Computed values

- BaBi4Sr (Pm): r²SCAN+rVV10 absorption of a small sphere in water (400 to 700 nm) 14 μm²/μm³, absorption of a small sphere in water (700 to 1350 nm) 3.8 μm²/μm³
- CoFeVZn (F-43m): r²SCAN absorption of a small sphere in water (400 to 700 nm) 9.2 μm²/μm³, absorption of a small sphere in water (700 to 1350 nm) 3.9 μm²/μm³